HSE06 predicts that Sc2HfO5 (space group Cmcm) has a computed energy gap of 6.6 eV.

r2SCAN+rVV10 gives TiS2 (space group R3m) an exfoliation energy of 20.4 meV/Å² and an E_exf (no vdW term) of 4.29 meV/Å².

r2SCAN predicts that the (11-1) surface of Nd2CuTe4 (space group P21) has a surface energy σ of 0.4 J/m².

HSE06 gives SrCaGe (space group Pnma) a computed direct gap Eg^dir of 0.86 eV and a computed fundamental gap including spin–orbit effects of 0.84 eV.

r2SCAN, harmonic gives orthorhombic Ga3SiY2 (space group Pmm2, No. 25) a minimum optical phonon frequency at q = 0 (r2SCAN, imaginary given as negative) of 34 cm-1, a highest Γ-point phonon frequency without LO-TO splitting (r2SCAN) of 382 cm-1, a lowest cell-doubling phonon frequency (r2SCAN, negative if imaginary) of 37 cm-1, a r²SCAN minimum phonon frequency (negative if imaginary, otherwise set to 0) of 0 cm-1, an upper limit of the r2SCAN phonon spectrum of 382 cm-1 and an average phonon frequency (r2SCAN) of 174 cm-1.

r2SCAN gives a neutral Ag vacancy in Ag2BeSiTe4 (space group I-4) a change in total cell magnetization due to one vacancy of 0.00 Bohr magnetons.

r2SCAN predicts that tetragonal MoNZr (001) (space group P4/nmm, No. 129) (remark: on (001), with the saddle 0.31 eV below the gas) has a dissociative adsorption barrier of gas-phase H2O (r2SCAN) of 0.00 eV.

r2SCAN+rVV10 gives Na3LaO3 (space group Pm-3m) a volume per atom of 16 Å³/atom.

r2SCAN gives tetragonal Pd2Ta5 (space group I4/mmm, No. 139) a volume per atom of 17 Å³/atom.

r2SCAN gives triclinic Al2Ca5O14Si3 (space group P1, No. 1) a rigidity modulus of 37 GPa and an elastic modulus of 94 GPa.

r2SCAN+rVV10 predicts that the V_Te^{0} defect in triclinic GeLiSbTe3 (space group P1, No. 1) has a change in total cell magnetization due to one vacancy of 0.00 Bohr magnetons.

the study of doping limits (r2SCAN, against HSE06's band edges) gives tetragonal Au2Ca4O8Sr (space group I4/mmm, No. 139) a p-type doping limit relative to the valence band maximum of 1.24 eV.